Computed values

Task: estimate the transition-state theory on HSE06-D3(BJ)//r2SCAN+rVV10 result for the reaction O-H* + HfCpCl3 → O-Hf(C5H5)Cl2* + HCl (HfCpCl3 = trichloro(cyclopentadienyl)hafnium) at a full inhibitor layer of butanethiol (bound by BuSH + OH* → C4H9S* + H2O; 3.3 per nm²), less one molecule per cell, on a-HfO₂ (6.7 OH/nm²) (1.19 nm² supercell, gas pressure 10 Pa) (remark: not checked against measurements; one patch of a glass that a learned potential made; with estimated vibrations).
Answer: common logarithm of the net per-site reaction rate in s⁻¹ at 150 °C, competition from other reactions ignored 1.3, common logarithm of the net per-site reaction rate in s⁻¹ at 250 °C, competition from other reactions ignored 3.4 and common logarithm of the net per-site reaction rate in s⁻¹ at 350 °C, competition from other reactions ignored 3.9

Task: estimate the transition-state theory on rev-vdW-DF2//r2SCAN+rVV10 result for the reaction Mo(PhEt)2 → C16H19Mo* + H* (by C-H scission; Mo(PhEt)2 = bis(ethylbenzene)molybdenum) at a full inhibitor layer of aniline (bound by aniline → C6H6N* + ½ H2; 2.7 per nm²) on bare (110) face of tungsten (1.48 nm² supercell, gas pressure 10 Pa) (remark: not checked against measurements; with estimated vibrations).
Answer: E_a(from adsorbed state, 250 °C) in the Arrhenius rate law 0.87 eV, log10[k(250 °C)/s⁻¹] for the adsorbed precursor state reacting 3.3 and decadic logarithm of the reverse reaction rate constant, k in s⁻¹, at 250 °C 4.2

Q: What does r2SCAN+rVV10 give for the reaction C4H7O2* + H2 → nPrCOOH + H* at a full inhibitor layer of butanoic acid (bound by nPrCOOH + OH* → C4H7O2* + H2O; 3.4 per nm²) on a-SiO₂ (4.1 OH/nm²) (simulation cell cross-section 1.45 nm²) (remark: this method missed its lab check on layers' densities and losses; a lower path may exist; one patch of a glass that a learned potential made; the saddle covers only part of the step; the slab has a lower form)?
A: The energy barrier with respect to the adsorbed state is 1.48 eV and the apparent activation energy relative to the separated reactants is 1.39 eV.

Q: What does r2SCAN+rVV10 give for H2 adsorbed on TiN(111), with a full layer of O in the places of the next N, and H on one O in three, carrying the product of Ru(chd)(CO)3 → Ru(chd)(CO)2* + CO (simulation cell cross-section 0.93 nm²)?
A: The minimum adsorbate–surface H–H distance is 2.04 angstrom and the adsorbate net charge from Bader analysis is 0.01 e.

Q: What does transition-state theory on optB88-vdW//r2SCAN+rVV10 give for the reaction [C4H9S]* + Hf(MeCp)2Me2 → Me* + [C4H9S]Hf(MeCp)2Me (Hf(MeCp)2Me2 = dimethylbis(methylcyclopentadienyl)hafnium) at a full inhibitor layer of butanethiol (bound by BuSH → C4H9S* + ½ H2; 6.1 per nm²) on bare (111) face of copper (1.48 nm² supercell, gas pressure 10 Pa) (remark: not checked against measurements; a structure isn't fully relaxed; a surface atom is drawn up, over an unknown barrier; an inhibitor lifts off the surface, over an unknown barrier; from a constrained structure, not a true saddle; its electronic state is in doubt; with estimated vibrations)?
A: The log10[k(250 °C)/s⁻¹] for the adsorbed precursor state reacting is -19.8.

Task: estimate the r2SCAN+rVV10 result for the reaction Ru(tmm)(CO)3 → C7H5O3Ru* + H* (by C-H scission; Ru(tmm)(CO)3 = tricarbonyl(trimethylenemethane)ruthenium) at a full inhibitor layer of 1,3-diisopropylimidazol-2-ylidene (bound by IiPr → C9H15N2* + ½ H2; 1.9 per nm²), less one molecule per cell, on bare (0001) face of ruthenium (simulation cell cross-section 1.57 nm²) (remark: other bonds change too).
Answer: reacting C–H bond distance at the saddle point 1.59 angstrom, reacting H–Ru bond distance at the saddle point 3.34 angstrom and reacting C–Ru bond distance at the saddle point 2.31 angstrom